Simulation summary

At the HSE06+TS (on r2SCAN+rVV10's structures) level, LiSn2O3(OH)3 in Cm (scheme: MBD-FI, parts: layers) (remark: unreliable with an alkali metal) shows an exfoliation energy in HSE06+TS of 92.7 meV/Å².